Computed values

CuCaSF (P4/nmm), self-localized hole
functional: r²SCAN
remark: no self-trapped carrier was found
trapping energy E<sub>trap</sub>: 0.00 eV

Mg14CdZnO16 (Pmmm), (010) surface, ending in Mg3CdO4 over Mg4O4 and, on the other side, ending in Mg4O4 over Mg3ZnO4
functional: r²SCAN
averaged surface energy E<sub>surf</sub>: 0.92 J/m^2
unoccupied surface-state depth (E<sub>c</sub> − E<sub>ss</sub>): 1.24 eV
average isotropic surface stress (positive = tensile): 3.7 N/m

CoIr7 (Fm-3m), neutral Co vacancy, Co-rich
functional: r²SCAN
defect formation enthalpy ΔH<sub>f</sub>: 1.6 eV

BeSiAsP (010) surface (Cc), top layer BeP, then SiAs, from the bulk band edges
functional: r²SCAN
valence band maximum below the vacuum level: 5.5 eV